formula & symmetry & case & method & remark & result \\
\hline
Mn6IrCo & P-6m2 & - & r2SCAN meta-GGA & - & lattice constant a 5.040 Å; lattice constant c 3.956 Å \\
aluminum oxychloride & - & neutral Cl-site vacancy in a sheet, 24-atom supercell, elemental reference states & MACE-MPA-0+D3(BJ) (machine-learned potential) & - & formation energy 3.58 eV \\
ordered Mg0.375Zn0.625S0.625Te0.375 & P3m1 & As replacing S (site 5 of 5), 1 out of 15 & mBEEF & doubtful: it includes the strain energy of another functional's geometry & substitution energy 2.07 eV \\
ZnLaSi & P63/mmc & In replacing Zn, 1 out of 12 & r2SCAN meta-GGA & - & substitution energy 0.23 eV \\